## CsCdI2Br [Pmm2]
PBE+SOC results
energy relative to the ordered Pmmm structure: 7.424 meV per atom